First-principles data

With r²SCAN+rVV10, we obtain for Tl2MnSnTe4 (I-42m) a ΔH_f of -0.39 eV atom⁻¹.
Calculations on Hf3TiN4 (R-3m) with GGA-PBEsol yield a net spin moment of 0.00 μB per atom.
Calculations on SiAsS (C2/m) with HSE yield a calculated minimum direct energy gap of 2.23 eV and a bandgap calculated with spin–orbit coupling (SOC) of 1.88 eV.
Calculations on NaAgCdSe2 (P3m1) with AFQMC on cohesion (with the RPA's size correction) yield an AFQMC atomization energy per atom of 2.74 eV atom⁻¹ and a ratio of the correlation contribution to the total cohesive energy of 42 %.
With r²SCAN, we obtain for Fe3Ni12Zn (P4/mmm) a modulus of rigidity (G) of 102 GPa and an elastic modulus of 263 GPa.
With r²SCAN+U, we obtain for CdFe(SO4)2 (C2/m) a bulk modulus B of 69 GPa.
Calculations on bcc Fe (Im-3m) with r²SCAN, quasi-harmonic to first order yield a r²SCAN orientation-averaged coefficient of linear thermal expansion at room temperature of 11.9 ppm/°C, a mean α_L (r²SCAN, 300–1000 K) of 12.8 ppm/°C, a r2SCAN Grüneisen parameter γ at room temperature of 1.88 and a constant-volume thermal pressure coefficient at room temperature from the r2SCAN functional of 6.13 MPa/K. In the lab, it shows a linear thermal expansion coefficient of 11.76 10⁻⁶/K (alpha, bcc) and a Grüneisen parameter of 1.6 (bcc, 298 K, from expansion, compressibility and heat capacity).
Calculations on BaPd3P2(20-1) surface (C2/m) with r²SCAN yield a work function Φ of 3.33 eV.